Computed values

With r²SCAN, we obtain for In3 La1 Rh1 Zn1 (space group Pmma, no. 51) a La 5d orbital occupancy per atom of 2.2, a DOS-weighted average of E − E<sub>F</sub> over occupied La 5d states of -2.15 eV, a La 4f orbital occupancy per atom of 0.2, a DOS-weighted average of E − E<sub>F</sub> over occupied La 4f states of -1.23 eV, a Rh 4d orbital occupancy per atom of 8.5 and a DOS-weighted average of E − E<sub>F</sub> over occupied Rh 4d states of -2.32 eV.
Calculations on Ge1 Li1 Mn1 Ni1 (space group F-43m, no. 216) with r²SCAN yield a saturation magnetization of 0.95 T and a spin polarization of the density of states at the Fermi level of 98 %.